RPBE//r2SCAN+rVV10 predicts that the etch step (*N)2(*NH)SiF + H2O(g) → (*N)2SiF(OH)···*NH2 (H2O adding across the Si-N back bond (to *NH); biaxially strained by +4%) on β-Si3N4(0001) slab capped with 6.0 NH2/nm² and 6.0 NH/nm² (1.62 nm² slab model) (remark: r2SCAN+rVV10 missed its lab check on barriers) has an intrinsic activation barrier (referenced to the adsorbed reactants) of 1.89 eV, a saddle-point energy relative to the separated-reactant asymptote of 1.74 eV and a reverse activation barrier of 0.66 eV.

optB88-vdW//r2SCAN+rVV10 predicts that the reaction AsH3 → AsH2* + H* (with the H going to the surface's O, opening one of the surface's Si-O bonds) on amorphous SiO2 with 4.1×10¹⁴ OH/cm² (slab cell with a surface area of 1.45 nm²) (remark: r2SCAN+rVV10 missed its lab check on barriers; one patch of a glass that a learned potential made; the slab has a lower form) has a ΔE‡ (from the adsorbed state) of 2.26 eV and a ΔE‡ relative to the separated reactants of 1.76 eV.

ωB97M-V//r2SCAN+rVV10 predicts that the etch step *HfF + HF(g) → *HfF-F + H (on 1 O) (HF splitting its H-F bond; once the site has reacted with 1 HF) on clean (-111) facet of m-HfO2 (A = 1.31 nm² per surface cell) (remark: not checked against measurements; a higher saddle may lie on the way; the saddle covers only a later part of the step) has a transition-state energy relative to the initial state of the path of 0.05 eV and a saddle-point energy relative to the separated reactants of -1.40 eV.

RPBE//r2SCAN+rVV10 gives the etch step (*Ge)2(*SiH)Ge(OH) + H2O(g) + H2O(g) → (*Ge)2Ge(OH)2 + *SiH2 + H2O(g) (H2O breaking the Ge-Si dimer bond, with a second H2O as the proton's relay) on Si0.5Ge0.5(100)-(2×1), with one H on each dimer atom (1.22 nm² cell) (remark: r2SCAN+rVV10 missed its lab check on barriers; a higher saddle may lie on the way; a lower path may exist; one random arrangement of the alloy; the saddle covers only part of the step) a ΔE‡ relative to the adsorbed state of 1.72 eV, a saddle-point energy relative to the separated reactants of 1.41 eV and a reverse barrier from the adsorbed products of 1.11 eV.

r2SCAN+rVV10 gives the reaction MoF6 → MoF6* (between the inhibitors) at a full inhibitor layer of aniline (bound by aniline → C6H6N* + ½ H2; 4.5 per nm²), less one molecule per cell, on clean (100) surface of TiN (slab cell with a surface area of 1.78 nm²) (remark: not checked against measurements; the adsorbed precursor is ionized, so this holds only at about one per cell; the top may be a constrained point on the way into the layer) a ΔE‡ (from the adsorbed state) of 0.02 eV.

rev-vdW-DF2//r2SCAN+rVV10 predicts that the reaction Ru(EtCp)2 → C14H17Ru* + H* (dissociative adsorption) on bare Ru(0001) (1.01 nm² cell) (remark: r2SCAN+rVV10 missed its lab check on barriers; crowded by its periodic images) has a transition-state energy relative to the adsorbed state of 0.89 eV, a ΔETS with reactants at infinite separation as reference of -0.49 eV, a barrier for the reverse reaction of 0.73 eV and a maximum uphill energy along the reaction pathway, from any state to any later one of 0.89 eV.

HSE06-D3(BJ)//r2SCAN+rVV10 predicts that the etch step (*Si)SiCl3 → *SiCl + SiCl2(g) (SiCl2 leaving; once the site has reacted with 2 HCl) on Si(111) capped by a monolayer of H, one on each topmost Si (A = 1.15 nm² per surface cell) (remark: r2SCAN+rVV10 missed its lab check on barriers) has an activation barrier of 1.86 eV, a reverse barrier from the adsorbed products of 0.41 eV and a highest overall barrier between any state and a later state, with the desorption step counted of 1.95 eV.

RPBE//r2SCAN+rVV10 gives the reaction PH3(g) → PH2* + H* (dissociative adsorption; PH2 goes to the Ge rest atom and H to the Ge adatom) at an adatom and the nearest rest atom (bare Ge and bare Ge) on clean Ge(111)-2x2, adatom model (lateral cell area of 1.66 nm²) (remark: r2SCAN+rVV10 missed its lab check on barriers) a transition-state energy relative to the adsorbed state of 0.32 eV, a ΔETS with reactants at infinite separation as reference of 0.66 eV, a barrier for the reverse reaction of 0.93 eV and a maximum uphill energy along the reaction pathway, from any state to any later one of 0.66 eV.

ωB97M-V//r2SCAN+rVV10 gives the ligand transfer O* + MoF6 → O-MoF5* + F*, which hands F to a top Al atom (originally bonded to 3 O) on clean α-Al2O3(0001) (A = 1.37 nm² per surface cell) (remark: not checked against measurements) a ΔE‡ relative to the adsorbed state of 0.02 eV, a saddle-point energy relative to the separated reactants of -2.27 eV and an effective activation energy Ea,eff (largest uphill climb from any state to a later one) of 0.02 eV.

HSE06-D3(BJ)//r2SCAN+rVV10 predicts that the reaction C2H4(g) → C2H4* (addition to dangling bonds; one C atom bonds to each site) at two neighbouring top atoms (bare C and bare C) on 4H-SiC(000-1) with all other sites capped by H (lateral cell area of 0.98 nm²) (remark: r2SCAN+rVV10 missed its lab check on barriers; a spin crossing wasn't calculated; a structure isn't fully relaxed; its electronic state is in doubt) has a transition-state energy relative to the adsorbed state of 0.02 eV and a maximum uphill energy along the reaction pathway, from any state to any later one of 0.02 eV.

rev-vdW-DF2//r2SCAN+rVV10 predicts that the reaction AlMe2(OiPr) → AlMe2* + OiPr* (AlMe2(OiPr) = isopropoxodimethylaluminium) on clean Mo(110) (slab cell with a surface area of 1.12 nm²) (remark: r2SCAN+rVV10 missed its lab check on barriers; a lower path may exist; other bonds change too) has a ΔE‡ (from the adsorbed state) of 0.54 eV, a ΔE‡ relative to the separated reactants of -1.97 eV and a largest barrier from a minimum on the path itself of 0.61 eV.

ωB97M-V//r2SCAN+rVV10 predicts that the reaction N-H* + Hf(NEtMe)4 → N-Hf(NEtMe)3* + HNEtMe (first ligand exchange) on AlN(10-10) passivated with NH2 on Al and H on N, one on each top-layer atom (lateral cell area of 0.93 nm²) (remark: r2SCAN+rVV10 missed its lab check on barriers; crowded by its periodic images) has a transition-state energy relative to the adsorbed state of 0.85 eV, a ΔETS with reactants at infinite separation as reference of -0.52 eV, a reverse barrier from the adsorbed products of 0.56 eV and an energetic span δE, max(Ej − Ei) with state j after state i, desorption included of 0.85 eV.